rev-vdW-DF2 run on CH₂CO adsorbed on Ni-terminated δ-Ni₂Si(100) (axes b < a < c) finished: d_min(C–Ni), adsorbate C to surface Ni = 1.88 Å, d_min(O–Ni), adsorbate O to surface Ni = 2.04 Å, internal C-H bond length of the adsorbate = 1.09 Å, carbon–carbon bond length in the adsorbate = 1.39 Å, internal C-O bond length of the adsorbate = 1.22 Å
rev-vdW-DF2 run on CH₃N(CH)CH₂ adsorbed on the Ni (111) facet finished: d_min(C–Ni), adsorbate C to surface Ni = 1.88 Å, d_min(N–Ni), adsorbate N to surface Ni = 2.02 Å, longest C-N bond length in the adsorbate = 1.47 Å
rev-vdW-DF2 run on CH₃CH₂CHC adsorbate on the Al/Ni-terminated NiAl(110) facet finished: d_min(C–Ni), adsorbate C to surface Ni = 1.91 Å, d_min(C–Al), adsorbate C to surface Al = 2.15 Å, longest carbon-carbon bond length in the adsorbate = 1.53 Å